First-principles data

Formula; Space group; System; Method; Remark; Result
ordered CaGa0.5Al0.5; Cmcm; neutral Ga_Al, supercell of 32 atoms; PBEsol; -; density of states N(E) averaged over approximately EF ± 0.4 eV 0.623 states/eV per atom
SnCd2Ag2Au4; C2/m; -; r2SCAN; -; density of states N(E) averaged over approximately EF ± 0.4 eV 0.289 states/eV per atom
A15 niobium-germanium; -; Pt_Ge, 1-in-8 replacement; PBEsol; -; density of states N(E) averaged over approximately EF ± 0.4 eV 1.008 states/eV per atom
Ge5Si9C2; Pmm2; neutral Cu interstitial, 32-atom cell; LDA; -; density of states N(E) averaged over approximately EF ± 0.4 eV 0.126 states/eV per atom
ordered CdS0.25Se0.75; C2/m; -; HSE06; doubtful: the average over energy may be far from the value at the Fermi level itself, and can even change the other way; density of states N(E) averaged over approximately EF ± 0.4 eV 0.090 states/eV per atom
Cu5NiPt2; Pbam; neutral Ni_Cu (site 3 of 3), supercell of 32 atoms; SOGGA; -; density of states N(E) averaged over approximately EF ± 0.4 eV 0.920 states/eV per atom
InZn3Ca4; I4/mmm; -; HSE06; doubtful; density of states N(E) averaged over approximately EF ± 0.4 eV 0.521 states/eV per atom
TiSi2; C2/c; Hf substituting for Ti, 1 in 10; HSE06; -; density of states N(E) averaged over approximately EF ± 0.4 eV 0.213 states/eV per atom
BiInTi6; Pm-3; neutral Ti_In, supercell of 32 atoms; r2SCAN+SOC; -; density of states N(E) averaged over approximately EF ± 0.4 eV 1.306 states/eV per atom
RhSn2; I4/mcm; -; WC; -; density of states N(E) averaged over approximately EF ± 0.4 eV 0.390 states/eV per atom
SrMg2Y; P4/mmm; -; BEEF-vdW; -; density of states N(E) averaged over approximately EF ± 0.4 eV 0.965 states/eV per atom
CaZn3Ga; I4mm; Sn substituting for Ga, 1 in 5; r2SCAN+D3(BJ)-ATM+SOC; -; density of states N(E) averaged over approximately EF ± 0.4 eV 0.367 states/eV per atom
FeNi; R3m; Pt_Ni (site 3 of 4), with 6.25% platinum; r2SCAN+rVV10; -; "density of states N(E) averaged over approximately EF ± 0.4 eV 0.846 states/eV per atom; spin polarization around the Fermi energy -66.68 %; total spin magnetic moment of the cell 56.14 Bohr magnetons; highest spin moment of any atom 2.934 Bohr magnetons"
AlZnZr2; I4/mmm; -; HSE06; -; density of states N(E) averaged over approximately EF ± 0.4 eV 0.603 states/eV per atom
La5Pd2Au; I4/mcm; neutral Pd-on-Au antisite, 32-atom cell; r2SCAN+SOC; -; density of states N(E) averaged over approximately EF ± 0.4 eV 1.046 states/eV per atom
ZnNi2V; P4/mmm; Cd_Zn, 1-in-8 replacement; PBEsol; -; density of states N(E) averaged over approximately EF ± 0.4 eV 0.724 states/eV per atom
Ga2IrTi5; I4/mmm; Al_Ga, with 25% aluminum; HSE06; doubtful: the cells may differ in a second way, such as a distortion that only some of them made, so their differences needn't come from the stated change; density of states N(E) averaged over approximately EF ± 0.4 eV 0.447 states/eV per atom
NbMo11Al4; Amm2; -; r2SCAN; -; density of states N(E) averaged over approximately EF ± 0.4 eV 0.396 states/eV per atom
AlSc6Mg5; Cmmm; neutral V_Sc (next to 2 Al, 6 Mg and 6 Sc), supercell of 36 atoms; LDA; -; density of states N(E) averaged over approximately EF ± 0.4 eV 1.022 states/eV per atom
Pd5SnSi; P4/mmm; neutral Sn vacancy, 28-atom cell; r2SCAN+rVV10; -; density of states N(E) averaged over approximately EF ± 0.4 eV 0.356 states/eV per atom
Ni3HfGe2; P6_3/mmc; -; r2SCAN; -; density of states N(E) averaged over approximately EF ± 0.4 eV 0.553 states/eV per atom
Pd2SrGeP; I4mm; Li_Pd, 1-in-10 replacement; rev-vdW-DF2; -; density of states N(E) averaged over approximately EF ± 0.4 eV 0.444 states/eV per atom
Co2FeCr; P4/mmm; neutral V_Co, supercell of 32 atoms; PBEsol; doubtful; "density of states N(E) averaged over approximately EF ± 0.4 eV 1.050 states/eV per atom; spin polarization around the Fermi energy -37.69 %; total spin magnetic moment of the cell 10.47 Bohr magnetons; highest spin moment of any atom 1.915 Bohr magnetons"
Cu2GeTe3; Cm; As substituting for Ge, 1 in 5; PBEsol; doubtful: the average over energy may be far from the value at the Fermi level itself, and can even change the other way; density of states N(E) averaged over approximately EF ± 0.4 eV 0.268 states/eV per atom
GeSi6C6Sn; Cm; neutral Li_i, supercell of 42 atoms; HSE06; -; density of states N(E) averaged over approximately EF ± 0.4 eV 0.093 states/eV per atom
Co8MoW2Nb; P-4m2; Ti_W, 1-in-4 replacement; PBEsol; -; "density of states N(E) averaged over approximately EF ± 0.4 eV 1.548 states/eV per atom; spin polarization around the Fermi energy -8.49 %; total spin magnetic moment of the cell 4.97 Bohr magnetons; highest spin moment of any atom 0.353 Bohr magnetons"
Sn2Ru; I4/mcm; Mn_Sn, 1-in-16 replacement; r2SCAN+rVV10; -; "density of states N(E) averaged over approximately EF ± 0.4 eV 0.615 states/eV per atom; spin polarization around the Fermi energy 4.94 %; total spin magnetic moment of the cell 3.622 Bohr magnetons; highest spin moment of any atom 4.191 Bohr magnetons"
Zr2Si (dizirconium silicide); I4/mcm; Al_Zr, 1-in-16 replacement; r2SCAN; -; density of states N(E) averaged over approximately EF ± 0.4 eV 0.564 states/eV per atom
InMoNb14; P4/mmm; neutral H_i, supercell of 32 atoms; r2SCAN; -; density of states N(E) averaged over approximately EF ± 0.4 eV 0.986 states/eV per atom
Al3Rh2Nb; P4/mmm; Hg_Al (8-fold site), 1-in-12 replacement; r2SCAN+SOC; -; density of states N(E) averaged over approximately EF ± 0.4 eV 0.351 states/eV per atom
Bi3Ag4Ba2Sb; C222; Pb_Bi (5-fold site), 1-in-9 replacement; PBEsol; -; density of states N(E) averaged over approximately EF ± 0.4 eV 0.371 states/eV per atom
Co6MnP4; P-6m2; Ni_Co (11-fold site), with 8.33% nickel; HSE06; -; "density of states N(E) averaged over approximately EF ± 0.4 eV 0.221 states/eV per atom; spin polarization around the Fermi energy 55.03 %; total spin magnetic moment of the cell 15.06 Bohr magnetons; highest spin moment of any atom 4.215 Bohr magnetons"